First-principles data

InAl₃As₄ (P4̄3m), Fe_Al, an ordered alloy | HSE06 | distance from the Fe atom to its nearest neighbour, As (charge 0) 2.46 Å | displacement of the Fe atom from the lattice site (charge 0) 0.00 Å | distance from the Fe atom to its nearest neighbour, As (charge -1) 2.49 Å | displacement of the Fe atom from the lattice site (charge -1) 0.00 Å